AgIn2SbTe2 (Cm), spin polarization neglected | r2SCAN+rVV10 | density 5.82 g/cm3 | cohesive energy (E_coh) 2.98 eV/atom
CuPt-ordered GaAlAs2 (R3m), (11-20) surface | the study of adsorption in HSE06 (starting from r2SCAN's structures) | C adsorption energy (HSE06) 4.19 eV